{"formula": "ClF3 adsorbed on amorphous HfO2 with 6.7 F per nm²", "case": "0.84 intact molecules per nm²", "xc": "r²SCAN+rVV10", "remark": "partly dissociated, with a bond stretched by over 18%; one small patch, and a learned potential made the glass; the surface is metastable, as it has a lower form; at best metastable, as a reacted form is lower in r2SCAN+rVV10", "surface deformation energy [eV]": 0.67, "adsorbate strain energy (distortion/interaction analysis) [eV]": 0.79, "interaction energy of the deformed adsorbate and surface [eV]": -2.66, "non-local van der Waals contribution to the adsorption energy [eV]": -0.26, "change in vibrational zero-point energy (ZPE) due to adsorption [eV]": 0.03, "largest harmonic wavenumber of the adsorbed species [cm-1]": 673}
{"formula": "acetylacetone (enol) adsorbed on bare zinc-blende ZnS(110)", "case": "0.82 intact molecules per nm²", "xc": "r²SCAN+rVV10", "surface deformation energy [eV]": 0.17, "adsorbate strain energy (distortion/interaction analysis) [eV]": 0.06, "interaction energy of the deformed adsorbate and surface [eV]": -1.34, "non-local van der Waals contribution to the adsorption energy [eV]": -0.38}
{"formula": "EtSH adsorbed on fluorinated monoclinic ZrO2(001), with 7.5 bridging F per nm²", "case": "coverage 0.93 per nm², intact", "xc": "r²SCAN+rVV10", "surface deformation energy [eV]": 0.19, "adsorbate strain energy (distortion/interaction analysis) [eV]": 0.02, "interaction energy of the deformed adsorbate and surface [eV]": -1.34, "non-local van der Waals contribution to the adsorption energy [eV]": -0.31}
{"formula": "SiMe3(NMe2) adsorbed on α-cristobalite SiO2(101) with 4.9 Si-H per nm²", "case": "0.61 intact molecules per nm²", "xc": "r²SCAN+rVV10", "surface deformation energy [eV]": 0.01, "adsorbate strain energy (distortion/interaction analysis) [eV]": 0.02, "interaction energy of the deformed adsorbate and surface [eV]": -0.46, "non-local van der Waals contribution to the adsorption energy [eV]": -0.33}
{"formula": "SiH2Cl2 at the mono-H-terminated Ge(111) surface, one H per topmost Ge", "case": "0.80 intact molecules per nm²", "xc": "r²SCAN+rVV10", "surface deformation energy [eV]": 0.00, "adsorbate strain energy (distortion/interaction analysis) [eV]": 0.00, "interaction energy of the deformed adsorbate and surface [eV]": -0.23, "non-local van der Waals contribution to the adsorption energy [eV]": -0.18, "change in vibrational zero-point energy (ZPE) due to adsorption [eV]": 0.01, "largest harmonic wavenumber of the adsorbed species [cm-1]": 2277}
{"formula": "Pt(MeCp)Me3 adsorbed on bare Mo(110)", "case": "coverage 0.89 per nm², intact", "xc": "r²SCAN+rVV10", "remark": "partly dissociated, with a bond stretched by over 18%", "surface deformation energy [eV]": 0.40, "adsorbate strain energy (distortion/interaction analysis) [eV]": 6.63, "interaction energy of the deformed adsorbate and surface [eV]": -12.05, "non-local van der Waals contribution to the adsorption energy [eV]": -1.23}
{"formula": "Me2Si(NMe2)2 on the clean Al(111) surface", "case": "0.91 intact molecules per nm²", "xc": "r²SCAN+rVV10", "surface deformation energy [eV]": 0.42, "adsorbate strain energy (distortion/interaction analysis) [eV]": 0.40, "interaction energy of the deformed adsorbate and surface [eV]": -1.46, "non-local van der Waals contribution to the adsorption energy [eV]": -0.48}
{"formula": "AsH3 adsorbed on amorphous Al2O3 with 7.2 F per nm²", "case": "0.90 intact molecules per nm²", "xc": "r²SCAN+rVV10", "remark": "one small patch, and a learned potential made the glass; the surface is metastable, as it has a lower form", "surface deformation energy [eV]": 0.24, "adsorbate strain energy (distortion/interaction analysis) [eV]": 0.07, "interaction energy of the deformed adsorbate and surface [eV]": -1.01, "non-local van der Waals contribution to the adsorption energy [eV]": -0.14, "change in vibrational zero-point energy (ZPE) due to adsorption [eV]": 0.06, "largest harmonic wavenumber of the adsorbed species [cm-1]": 2291}